Simulation summary

Within DFT-r2SCAN, interstitial C at the (114)[1-10] symmetric tilt grain boundary in C11b WSi2 (one solute atom per 0.82 nm²) (remark: not checked against measurements) is found to have an effect of solute on work of separation, per solute atom, Rice-Wang (positive = cohesion-enhancing, negative = embrittling), ground-state solute site on either fracture surface of -1.84 eV and a Δ(2γ_int), solute at its most stable site on either fracture surface of -0.36 J m⁻².